Simulation summary

DFT (r2SCAN) gives Ag2AlGaS4 (C2/m) a calculated E$_{gap}$ of 1.5 eV.

HSE12s predicts that tetragonal TaPt(101) surface (P4/mmm) (13.8 Å film) has a calculated E$_{gap}$ of 0.0 eV. Experimentally, bulk TaPt (phase not stated) has a band gap of 0 eV (a metal, no gap).

DFT-PBEsol predicts that trigonal Be$_{3}$ZnCd$_{2}$Se$_{3}$Te$_{3}$(10$\bar{1}$0) surface (P31m) (6.1 Å film) has a calculated E$_{gap}$ of 2.0 eV.

DFT-PBEsol gives a film with its surfaces parallel to the (001) planes of La$_{3}$Pt$_{3}$P$_{2}$ (about 8 Å thick (on the ordered crystal's own axes), with Au for the outermost Pt) a calculated E$_{gap}$ of 0.0 eV.

HISS predicts that cubic MgTi$_{4}$O$_{8}$(001) surface (F$\bar{4}$3m) (12.6 Å film) has a calculated E$_{gap}$ of 0.0 eV.

vdW-DF-cx predicts that rhombohedral LiMgH$_{3}$(11$\bar{2}$0) surface (R$\bar{3}$) (7.4 Å film) has a calculated E$_{gap}$ of 3.5 eV.

hybrid DFT (HSE06) predicts that monoclinic TaW$_{5}$(100) surface (C2/m) (9.5 Å film) has a calculated E$_{gap}$ of 0.0 eV.

DFT (LDA) predicts that the (100) surface of LaCu2P2 (I4/mmm) (7.7 Å film) has a calculated E$_{gap}$ of 0.0 eV.

hybrid DFT (HSE06) predicts that cubic Fr$_{2}$NaFeCl$_{6}$(110) surface (Fm$\bar{3}$m) (11.0 Å film) has a calculated E$_{gap}$ of 2.7 eV.

HISS gives the (100) surface of La2TaN3O (Immm) (9.9 Å film) a calculated E$_{gap}$ of 2.1 eV.

hybrid DFT (HSE06) predicts that Zr3Rh2PdAl3 (P-62m) has a calculated E$_{gap}$ of 0.0 eV.

DFT (r2SCAN) gives the (100) surface of Fe2Pt3 (Fdd2) (6.9 Å film) a calculated E$_{gap}$ of 0.0 eV.